With B2GP-PLYP-D3(BJ)//ωB97X-D3(BJ), we obtain for the gas-phase dissociative ionization e⁻ + Sb(NMe2)2 → Sb(NMe2) + NMe2⁺ (rearranged) + 2 e⁻ (remark: not checked against measurements; a ground state's spin is unsure) a thermodynamic energy threshold E_thr at 0 K of 7.82 eV.
Calculations on the gas-phase dissociative ionization e⁻ + Hf(NMe2) → Hf + NMe2⁺ (rearranged) + 2 e⁻ with ωB97M-V//ωB97X-D3(BJ) (remark: not checked against measurements; an atom's spin-orbit lowering may be too small) yield a thermodynamic energy threshold E_thr at 0 K of 9.63 eV.